DFT results

SnSi2Ge3N8 in Pm by PBEsol → total (electronic + ionic) dielectric constant 11.6
Mg2K2PAs in P4mm by PBEsol+D3(BJ) (remark: doubtful: it includes the strain energy of another functional's geometry) → ΔE_f -0.69 eV atom⁻¹
Pt2MoW in Pmm2 by OFR2 → mean atomic volume 15.0 Å³/atom
Pd2LaMgGe in I-4m2 by MACE-MPA-0 (machine-learned potential) → lowest zone-centre optic mode frequency (negative when imaginary) 61.53 cm⁻¹
Mg2CdSO2 in Cm by HSE06 → hole effective mass m_h* harmonically averaged over directions 0.666 mₑ
Al3Ga5N8 in P3m1 by GW (G₀W₀@r2SCAN) → computed band gap E_g 4.03 eV
Sn3RuLa in I4mm by PBEsol → ΔE_f -0.52 eV atom⁻¹
Zn2Cd3Se4Te in Cm, under 6 GPa by Stillinger-Weber (force field) (remark: without LO-TO splitting) → maximum zone-center phonon frequency (no LO-TO splitting) 335 cm⁻¹
CuPd2Ca2 in Immm by HSE06 (remark: doubtful: it includes the strain energy of another functional's geometry) → ΔE_f -0.65 eV atom⁻¹
SnPd5Se2 in I4/mmm, +3% isotropic strain within the (001) plane by HSE06+D3(BJ) (remark: doubtful) → E_strain 12.18 meV per atom
NiZr2Y in P4mm by PBEsol → ρ × λ (directional average) 12.90 10⁻¹⁶ Ω m², basal-plane ρλ 11.21 10⁻¹⁶ Ω m², ρ_0 × λ (∥ c) 18.45 10⁻¹⁶ Ω m², Hill-averaged Poisson ratio 0.312, longitudinal sound velocity v_l (polycrystalline) 4.544 km s⁻¹, speed of sound (shear waves, polycrystal) 2.375 km s⁻¹
Pt3K2Se4 in Fmmm, keeping the Rb2Pt3Se4 lattice by HSE06 → computed E_g^dir 2.100 eV
IrPd7 in Fm-3m by MACE-MPA-0 (machine-learned potential) → ΔE_f 0.07 eV atom⁻¹
AuAgBr2Cl2 in P-1 by rVV10 → mean atomic volume 26.3 Å³/atom
Zn2Hg2CdSe5 in I-4m2, +2% isotropic strain within the (001) plane by r2SCAN+SOC → mean atomic volume 26.7 Å³/atom
MoMg3P4 in Pmn2_1 by vdW-DF2 → mean atomic volume 25.2 Å³/atom